Calculated properties

| formula | symmetry | theory | optical absorption per unit volume of a small spherical particle in water between 400 and 700 nm [μm²/μm³] | optical absorption per unit volume of a small spherical particle in water between 700 and 1350 nm [μm²/μm³] |
|---|---|---|---|---|
| Ge2RhZr2 | No. 127 | DFT-r2SCAN | 11 | 4.0 |
| Ga11Ti5 | No. 99 | DFT-r2SCAN | 9.5 | 4.0 |
| NO3Sc4 | No. 221 | DFT-r2SCAN | 82 | 1.6 |
| PSSb2Y4 | No. 10 | r2SCAN+rVV10 | 12 | 7.2 |
| InMgTm | No. 189 | DFT-r2SCAN | 15 | 3.2 |
| NiPd2S2 | No. 72 | DFT-r2SCAN | 20 | 5.2 |
| BaIrMg | No. 129 | DFT-r2SCAN | 17 | 6.5 |
| Bi3CaO6 | No. 148 | DFT-r2SCAN | 5.5 | 13 |